thortveitite-type thulium pyrosilicate; DFT (PBEsol) (remark: not the ground state); minimum nearest-neighbour distance 1.634 angstrom
Hf2CN (I41/amd), S substituting for N, 1 in 8; r2SCAN meta-GGA; density of states N(E) averaged over approximately EF ± 0.4 eV 0.217 states/eV per atom